Calculated properties

- orthorhombic intermetallic Cr2Fe3Sn3 [Pmmm, no. 47]: SevenNet-0 (machine-learned potential) incompressibility 95 GPa
- cubic Ca3HgO (calcium mercury oxide) [Pm-3m, no. 221]: LDA incompressibility 59 GPa
- YScPt2 [P4/mmm]: r2SCAN incompressibility 134 GPa
- tetragonal PtTiGeSi [P4mm, no. 99]: HSE06 incompressibility 156 GPa